DFT results

Na3Mg2NbO6 in No. 70, neutral niobium vacancy, under niobium-rich conditions by r2SCAN → formation energy 16.89 eV
Be24C9N4 in No. 139, neutral nitrogen vacancy, under nitrogen-rich conditions by r2SCAN → formation energy 5.43 eV